Simulation summary

BEEF-vdW gives CuNi2AlTe4 (I-4) a V/N of 26.3 A^3/atom.

rev-vdW-DF2 predicts that the (110) surface of PdAuIn2 (Fm-3m) (9.4 Å film) (remark: doubtful: it includes the strain energy of another functional's geometry) has a surface energy per unit area of 0.66 J m⁻².

MVS predicts that scheelite holmium orthovanadate has a magnetization M of 0.67 μB per atom.

optB88-vdW gives the neutral S vacancy (site 1 of 2) in trigonal Hf$_{3}$S$_{5}$Te (P31m) (27 atoms per supercell, pure elements as reference) (remark: doubtful: it includes the strain energy of another functional's geometry) an energy of formation of 4.22 eV.

r2SCAN gives the neutral Au vacancy (9-fold site) in monoclinic SrAu$_{6}$Ga$_{2}$ (C2/m) (36-site supercell) an average outward breathing displacement of the defect's nearest neighbours of -0.044 Å and a displacement d$_{max}$ of the most displaced host atom of 0.427 Å.

r2SCAN predicts that the (110) surface of V4Fe5Ga (P4/mmm) (6.0 Å film) (remark: doubtful: it includes the strain energy of another functional's geometry) has a surface energy per unit area of 2.30 J m⁻².

r2SCAN gives Sn3CSi12 (Fmm2) a ΔH$_{f}$ of 0.18 eV/atom.

HLE16 predicts that orthorhombic InGa$_{2}$P$_{2}$Sb (Imm2) (remark: doubtful) has a hole conductivity effective mass (directional harmonic mean) of 0.392 m₀.

PBEsol gives monoclinic Pt$_{4}$Ag (C2/m) a V/N of 15.3 A^3/atom.

MACE-MPA-0 (machine-learned potential) gives the neutral Se vacancy (site 1 of 2) in tetragonal Y$_{4}$ZnSe$_{3}$ (I4/mmm) (32 atoms per supercell, pure elements as reference) an energy of formation of 4.06 eV.

HSE06 predicts that the (110) surface of Ba2LuWO6 (Fm-3m) (8.8 Å film) has a calculated bandgap energy of 0.00 eV.

PBEsol predicts that monoclinic TaW$_{3}$Mo$_{4}$ (P2/m) has a ΔH$_{f}$ of -0.05 eV/atom.

r²SCAN+D3(BJ)-ATM gives monoclinic Ti$_{8}$PdSi$_{2}$Sb$_{4}$ (C2) a density of states N(E) averaged over approximately E$_{F}$ ± 0.4 eV of 0.824 states/eV per atom.

vdW-DF-cx predicts that the (110) face of L21 HfNi$_{2}$Al (10.6 Å thick) has an E$_{vac}$ − E$_{F}$ of 4.22 eV.

r2SCAN predicts that tetragonal Sr$_{4}$Ca$_{3}$ (I4/mmm) has a ΔH$_{f}$ of 0.02 eV/atom.

r2SCAN gives a neutral interstitial B atom in trigonal Ti$_{6}$NO (P-31c) (64-site supercell) a density of states N(E) averaged over approximately E$_{F}$ ± 0.4 eV of 0.617 states/eV per atom.

HISS+SOC predicts that a sheet of monoclinic Pt$_{3}$Se$_{4}$Te$_{2}$ (Cm) (2L) has a calculated bandgap energy of 0.57 eV.

r2SCAN predicts that the (100) face of tetragonal PbCdZn$_{2}$Se$_{4}$ (I-4) (9.2 Å thick) has a valence band maximum below the vacuum level of 5.81 eV.

HSE06 gives a sheet of AcPtI a valence band maximum below the vacuum level of 4.96 eV.

LDA gives a neutral Al vacancy (next to 1 Cu and 3 Pt) in PtCuAl4 (C2/m) (36-atom cell, from the pure elements) (remark: doubtful: it includes the strain energy of another functional's geometry) an energy of formation of 2.51 eV.

PBEsol predicts that a neutral Y-on-Ba antisite defect in tetragonal Ba$_{2}$YAg$_{3}$Bi$_{4}$ (P-4m2) (30-site supercell) has a density of states N(E) averaged over approximately E$_{F}$ ± 0.4 eV of 0.453 states/eV per atom.

PBEsol predicts that the (001) face of monoclinic In$_{2}$Al (C2/c) (11.1 Å thick) has a surface energy per unit area of 0.60 J m⁻².

HSE06 gives hexagonal BaAgSi (P6$_{3}$/mmc) a density of states N(E) averaged over approximately E$_{F}$ ± 0.2 eV of 0.606 states/eV per atom.

vdW-DF2 predicts that orthorhombic Mg$_{3}$SiO (Imma) has a calculated bandgap energy of 0.00 eV.